DFT results

With r²SCAN, we obtain for MnAs2 (Pnnm) a volume dependence of the magnetic moment, ∂ln m/∂ln V of 1.09 and a bulk modulus of 66.3 GPa. Calculations on L21 Fe2MnGe with r²SCAN yield a volume dependence of the magnetic moment, ∂ln m/∂ln V of 1.50 and a bulk modulus of 124 GPa. Calculations on tetragonal Zr3VFe4 (P4/mmm, #123) with r²SCAN yield a volume dependence of the magnetic moment, ∂ln m/∂ln V of 2.44 and a bulk modulus of 104 GPa. With r²SCAN, we obtain for tetragonal BaNbNiAs2 (I-4m2, #119) a volume dependence of the magnetic moment, ∂ln m/∂ln V of 7.50 and a bulk modulus of 67.2 GPa. Calculations on monoclinic Sc5Ge4 (C2/m, #12) with r²SCAN yield a volume dependence of the magnetic moment, ∂ln m/∂ln V of 0.75 and a bulk modulus of 89.8 GPa. With r2SCAN+U, we obtain for Ce11O20 (P-1) a volume dependence of the magnetic moment, ∂ln m/∂ln V of 0.16 and a bulk modulus of 162 GPa. With r²SCAN, we obtain for orthorhombic BaMnN3 (Cmcm, #63) a volume dependence of the magnetic moment, ∂ln m/∂ln V of 1.86 and a bulk modulus of 86.9 GPa. With r²SCAN, we obtain for hexagonal Mn6Ge2B (P-62m, #189) a volume dependence of the magnetic moment, ∂ln m/∂ln V of 0.67 and a bulk modulus of 123 GPa. Calculations on Ca3LaNi2 (C2/m) with r2SCAN+rVV10 yield a volume dependence of the magnetic moment, ∂ln m/∂ln V of 0.02 and a bulk modulus of 27.6 GPa. Calculations on monoclinic Ti2Mn4Ga3 (C2/m, #12) with r²SCAN yield a volume dependence of the magnetic moment, ∂ln m/∂ln V of 0.97 and a bulk modulus of 90.5 GPa. Calculations on cubic SrFeGa3 (Pm-3m, #221) with r²SCAN yield a volume dependence of the magnetic moment, ∂ln m/∂ln V of 1.64 and a bulk modulus of 66.1 GPa. Calculations on monoclinic Co2Pd2Pt3 (C2/m, #12) with r²SCAN yield a volume dependence of the magnetic moment, ∂ln m/∂ln V of 0.11 and a bulk modulus of 215 GPa. With r2SCAN+U, we obtain for orthorhombic DyNiO3 (remark: 4f moments left out) a volume dependence of the magnetic moment, ∂ln m/∂ln V of 1.20 and a bulk modulus of 190 GPa. Calculations on triclinic SrCa7Mn5Ti3O23 (P1, #1) with r2SCAN+U yield a volume dependence of the magnetic moment, ∂ln m/∂ln V of 0.44 and a bulk modulus of 168 GPa. With r²SCAN, we obtain for tetragonal Sc2Mg2Co (I4/mmm, #139) a volume dependence of the magnetic moment, ∂ln m/∂ln V of 0.70 and a bulk modulus of 58.6 GPa. Calculations on cubic ZrCrNi4 (F-43m, #216) with r²SCAN yield a volume dependence of the magnetic moment, ∂ln m/∂ln V of 0.76 and a bulk modulus of 180 GPa. With r²SCAN, we obtain for tetragonal La2Mn3ZnGe4 (P-4m2, #115) a volume dependence of the magnetic moment, ∂ln m/∂ln V of 0.52 and a bulk modulus of 79.3 GPa. Calculations on cubic Sc4As3 (I-43d, #220) with r²SCAN yield a volume dependence of the magnetic moment, ∂ln m/∂ln V of 2.26 and a bulk modulus of 89.8 GPa. With r²SCAN, we obtain for Sc2CoGa (P4/mmm) a volume dependence of the magnetic moment, ∂ln m/∂ln V of 1.09 and a bulk modulus of 92.2 GPa. With r²SCAN, we obtain for Ni6AlGe (P4/mmm) a volume dependence of the magnetic moment, ∂ln m/∂ln V of 1.28 and a bulk modulus of 208 GPa. With r²SCAN, we obtain for CrRh5Al4 (P4/mmm) a volume dependence of the magnetic moment, ∂ln m/∂ln V of 0.97 and a bulk modulus of 202 GPa. With r²SCAN, we obtain for hexagonal Zr2TiZn6 (P6/mmm, #191) a volume dependence of the magnetic moment, ∂ln m/∂ln V of 3.36 and a bulk modulus of 109 GPa. Calculations on monoclinic Y8MgC4 (C2/m, #12) with r²SCAN yield a volume dependence of the magnetic moment, ∂ln m/∂ln V of 2.69 and a bulk modulus of 66.8 GPa. With r²SCAN, we obtain for tetragonal LaMn2Si2C (P4/mmm, #123) a volume dependence of the magnetic moment, ∂ln m/∂ln V of 1.38 and a bulk modulus of 112 GPa.